Simulation summary

Crystal; Case; Theory; Remark; Initial-state O 1s binding-energy shift (relative to its element's mean in the defect-free film) [eV]; Initial-state O 1s binding-energy shift (relative to the same atom without the defect) [eV]
amorphous InGaZnO4; "O atom (bonded to 2 In and 1 Zn; 3.64 Å from the defect) at an O vacancy holding one H (charge +1; as H on metal; the missing O was bonded to 3 In and 1 Ga; nearest metals In at 1.9 Å, In at 2.1 Å, Ga at 2.4 Å, In at 2.4 Å and Ga at 3.3 Å)"; r²SCAN; "not checked against measurements; a learned potential made the glass; includes a lasting rearrangement of the glass; without the cell's charged background, about 0.2 eV higher per unit of positive charge; with the core hole its sign may differ"; -0.18; 0.14